Calculated properties

[RPBE//r2SCAN+rVV10] amorphous InGaZnO4 slab with 3.4 H adatoms per nm² on its originally bare surface, simulation cell with a 1.16 nm² cross-section parallel to the surface (remark: a rebuilt layer, which a real surface needn't reach; one patch of a glass that a learned potential made): shift of the vacuum level from the unmodified surface (against the potential deep in the slab) = -0.78 eV
[r2SCAN+rVV10] amorphous Si3N4 with 4.3 NH2 and 4.3 NH per nm², reaction Mo(CO)6 → Mo(CO)5* + CO at a full inhibitor layer of benzotriazole (bound by benzotriazole + NH2* → C6H4N3* + NH3; 3.4 per nm²), less one molecule per cell,, 1.16 nm² cell (remark: not checked against measurements; its edge-sharing tetrahedra may be unusually reactive; one patch of a glass that a learned potential made; the slab has a lower form): transition-state energy (relative to the separated reactants) = 0.90 eV, activation barrier (from the adsorbed state) = 1.59 eV, shift of the transition-state energy by the inhibitor (inhibited less uninhibited surface, each at its best site) = 0.36 eV, reaction energy (from the separated reactants to the adsorbed products) = 0.57 eV, reaction energy (from the separated reactants to the separated products) = 0.28 eV
[B3LYP-D4/C-PCM with no outer waters] aqueous [Mn(OH)2(H2O)4]⁺, octahedral, quintet: O-H bond length of the most positive H = 0.972 Å, zero-point energy = 323.5 kJ/mol, coordination number of Mn = 6
[transition-state theory on rev-vdW-DF2//r2SCAN+rVV10] H:Si(100)-2×1 with both atoms of every dimer singly terminated, reaction Si-H* + AlMe2(OiPr) → Si-Me* + AlHMe(OiPr) (ligand's swap with surface hydrogen), calculated in a cell of 1.18 square nanometers (remark: not checked against measurements): log10 of the rate constant of crossing the barrier in s⁻¹ (from the adsorbed state, 100 °C) = -2.5, log10 of the rate constant of crossing the barrier in s⁻¹ (from the adsorbed state, 200 °C) = 0.4, log10 of the rate constant of crossing the barrier in s⁻¹ (from the adsorbed state, 300 °C) = 2.3, log10 of the rate constant of crossing the barrier in s⁻¹ (from the adsorbed state, 400 °C) = 3.7
[transition-state theory on rev-vdW-DF2//r2SCAN+rVV10] amorphous HfO2 with 6.7 OH/nm², MoO2Cl2 adsorbed on a full inhibitor layer of trimethoxy(propyl)silane (bound by Si(nPr)(OMe)3 + H* → SiC5H13O2* + CH4O; 2.5 per nm²), less one molecule per cell,, cell footprint 1.19 nm² (remark: not checked against measurements; one patch of a glass that a learned potential made; with estimated vibrations): Arrhenius activation energy of molecular desorption (400 °C) = 1.27 eV, log10 of the rate constant of molecular desorption in s⁻¹ (250 °C) = 5.0, log10 of the rate constant of molecular desorption in s⁻¹ (400 °C) = 7.7, log10 of the rate constant of molecular desorption in s⁻¹ (550 °C) = 9.4
[r2SCAN-D4//ωB97X-D3(BJ)] gas-phase dissociative ionization e⁻ + SiHMe2 → SiHMe⁺ + CH3 + 2 e⁻ (remark: not checked against measurements): thermochemical threshold energy at 0 K = 10.95 eV
[optB88-vdW//rev-vdW-DF2] CH2CCHC* dissociation to CHCCHC* and H* on NiSi(010) with mixed Ni/Si termination (indexed with b < a < c) (remark: not checked against measurements; the surface itself rearranges): reaction energy (each species adsorbed separately) = 0.68 eV
[r2SCAN+rVV10] pyridine adsorbed on Si0.5Ge0.5(100), with OH on each dimer's Si and H on its Ge, on alternate sides of the row, 0.82 intact molecules per nm² (remark: one random arrangement of the alloy): net Bader charge on the adsorbate = 0.08 e, vacuum level shift on adsorption = -0.42 eV
[RPBE on r2SCAN geometries] tetragonal tungsten disilicide (WSi2) [I4/mmm], ruthenium impurity atoms dissolved, Δμi ≤ 0 and vacancy E_f ≥ 0 as the only bounds on the rich limits, no limits from other compounds (remark: not checked against measurements; may not be converged with the cell's size; this route is in doubt): equilibrium activation energy of diffusion as an interstitial, from its most stable site (W-rich) = 7.32 eV, equilibrium activation energy of diffusion as an interstitial, from its most stable site (Si-rich) = 8.22 eV
[DFT (PBEsol)] rock-salt MgO, (001) film clamped to the lattice of TiN, space group Fm-3m, pseudocubic axes a ≤ b (remark: not checked against measurements; functionals give different space groups): lattice constant a = 4.204 Å, lattice constant b = 4.204 Å, lattice constant c = 4.215 Å, volume per formula unit = 18.62 Å³
[transition-state theory on r2SCAN+rVV10] hydroxylated monoclinic ZrO2(-111), with 4.5 bridging OH per nm², carrying the product of O-H* + RuO4 → O-RuO3(OH)*, reaction RuO3(OH)* + H2 → (RuO3(OH)·H2)* (with its H-H bond parted), 1.33 nm² cell, gas at 10 Pa (remark: not checked against measurements): log10 of the net rate per site in s⁻¹, ignoring competing reactions (150 °C) = 1.5, log10 of the net rate per site in s⁻¹, ignoring competing reactions (250 °C) = 1.7, log10 of the net rate per site in s⁻¹, ignoring competing reactions (350 °C) = 1.9, log10 of the net rate per site in s⁻¹, ignoring competing reactions (450 °C) = 2.0
[PBEsol (partly with r2SCAN force constants) + T-matrix and Boltzmann transport] zinc-blende BP [F-43m], interstitial Na, charge +1, no free-carrier scattering, 1e20 defects/cm³ (remark: the same calculation in r2SCAN missed its lab check on dopants that give free carriers): mean phonon-defect scattering rate from the force-constant change alone (1.5 THz) = 0.036 ns⁻¹, mean phonon-defect scattering rate from the force-constant change alone (2 THz) = 0.11 ns⁻¹, mean phonon-defect scattering rate from the force-constant change alone (3 THz) = 0.61 ns⁻¹, mean phonon-defect scattering rate from the force-constant change alone (4 THz) = 2.1 ns⁻¹, mean phonon-defect scattering rate from the force-constant change alone (6 THz) = 16 ns⁻¹, mean phonon-defect scattering rate from the force-constant change alone (8 THz) = 73 ns⁻¹
[TASK on r2SCAN geometries] β-Ga2O3 (C2/m) with Ge on 4.17% of the Ga sites (1.6×10²¹ cm⁻³), periodic array of neutral dopants, site beside 4 O, at the undoped r2SCAN lattice, site symmetry m, no spin-orbit coupling (remark: not checked against measurements; another form is close in energy, and other methods may prefer it): shift on doping of the lowest level into which the valence band edge splits = -0.080 eV, spectral weight of the lowest level into which the valence band edge splits = 17 %, shift on doping of the second-lowest level into which the valence band edge splits = -0.036 eV, spectral weight of the second-lowest level into which the valence band edge splits = 75 %
[r2SCAN on r2SCAN+rVV10 geometries] fluorinated rutile GeO2(110), with 5.6 terminal F and 5.6 bridging F per nm², surface Ge atom (bonded to F and 5 O; 1.7 Å below the surface's top heavy atom; one of 6 alike): Bader charge of Ge (ground state) = 2.60 e, Bader charge of Ge (with the core hole, counting its charge) = 2.88 e
[DFT (PBEsol)] 2-atom W cluster on Ru(0001), with a full layer of H in fcc hollows, putative global minimum, including any reaction with the surface (remark: the same calculation in r2SCAN+rVV10 missed its lab check; it reacts with the surface, and a lower structure may well be missing): binding energy per atom against isolated adatoms (positive if bound) = 0.95 eV, energy per atom relative to the bulk metal = 2.33 eV, binding energy per atom against free atoms (positive if bound) = 6.81 eV
[r2SCAN+rVV10] free-standing brookite TiO2 nanosheet with (100) faces and 6 cation layers, indexed in a 9.2 × 5.4 × 5.1 Å basis, double-sided H2O adsorption, 1 per side per 28 Å² cell (remark: not checked against measurements): mean cation Bader charge in cation layer 1 (counted from the surface, mean of both faces) = 2.27 e, mean cation Bader charge in cation layer 2 (counted from the surface, mean of both faces) = 2.35 e, mean cation Bader charge in cation layer 3 (counted from the surface, mean of both faces) = 2.35 e
[CCSD(T)//ωB97X-D3(BJ)] gas-phase dissociative electron attachment e⁻ + SeH(NMe2) → SeH + NMe2⁻ (remark: not checked against measurements): thermochemical threshold energy at 0 K = 1.54 eV
[r2SCAN ΔSCF on r2SCAN+rVV10 geometries] amorphous Al2O3 with 7.2 OH groups/nm², Ti atom (bonded to 4 F, and to 3 O of the surface) of intact adsorbed TiF4, θ = 0.90 nm⁻² (remark: not checked against measurements; one small patch, and a learned potential made the glass; the surface is metastable, as it has a lower form; partly dissociated, with a bond stretched by over 18%; a bond of the surface opens; less sure, as electrons probably drifted into a level that the hole pulls down; less sure for a transition metal in a compound): core-level Ti 2p3/2 binding-energy shift (relative to Ti bonded to 4 F in gaseous TiF4) = -3.27 eV, final-state (screening) part of the Ti 2p3/2 shift (relative to Ti bonded to 4 F in gaseous TiF4) = -2.17 eV
[LAK on r2SCAN geometries] amorphous In-Ga-Zn oxide (In:Ga:Zn = 3:1:1), O atom (bonded to 3 In and 1 Ga; 3.92 Å from the defect) at an O vacancy (charge 0; the missing O was bonded to 3 In and 1 Ga; nearest metals In at 2.1 Å, In at 2.1 Å, Ga at 2.2 Å, In at 2.4 Å and In at 2.6 Å) (remark: such values missed their lab check; a learned potential made the glass; it may ionize in a larger cell): quadrupole coupling C_Q of ¹⁷O = 1.91 MHz
[r2SCAN meta-GGA] oxygen vacancy with 2 incorporated hydrogen atoms near the interface of amorphous Al2O3 on amorphous InGaZnO4, 2.0 Å deep in a-Al2O3, measured from interface 1 (remark: one site in one model; a lower structure may be missing; the passivant doesn't stay bonded at the defect; includes a wider rearrangement of the stack; an unsure charge correction; its depth differs with its charge; not checked against measurements): binding energy (positive if bound) relative to 2 free H atoms (Fermi level at the VBM of amorphous InGaZnO4) = 8.45 eV, binding energy (positive if bound) relative to 2 free H atoms (Fermi level at mid-gap of amorphous InGaZnO4) = 6.94 eV, binding energy (positive if bound) relative to 2 free H atoms (Fermi level at the CBM of amorphous InGaZnO4) = 5.43 eV
[harmonic transition-state theory on r2SCAN+rVV10//rev-vdW-DF2] dissociation of adsorbed CH3CH2C into adsorbed CH3CHC and H on Mo(321) (remark: the same calculation in rev-vdW-DF2 missed its lab check on barriers): log10 of the forward rate constant in s⁻¹ (200 °C) = 11.3, log10 of the forward rate constant in s⁻¹ (300 °C) = 11.6, log10 of the forward rate constant in s⁻¹ (400 °C) = 11.8, log10 of the backward rate constant in s⁻¹ (300 °C, per site at unit coverages) = 4.7
[r2SCAN meta-GGA] H at the coincidence interface of Ir(111) with bcc Ta(110), one impurity atom per 0.77 nm², near-coincidence match of 6:5 surface cells, in-plane rotation 19.5°, misfit accommodated by straining the tantalum 0.8% and -1.3% (remark: not checked against measurements; an idealized interface, with no sites tried inside the Ta): segregation energy from an interstitial site in bulk Ir (negative if bound) (most stable site) = -1.36 eV
[DFT (PBEsol)] pseudomorphic Pb on W(100) (remark: the same calculation in r2SCAN+rVV10 missed its lab check on wetting; a layer relaxed to another structure in this method): energy per atom to add monolayer 3 from the unstrained bulk metal = 0.16 eV
[CCSD(T)//ωB97X-D3(BJ)] gaseous AlFCl2, name: dichlorofluoroaluminium (remark: not checked against measurements): vertical electron affinity = 0.13 eV, adiabatic electron affinity = 1.21 eV, anion vertical detachment energy = 2.49 eV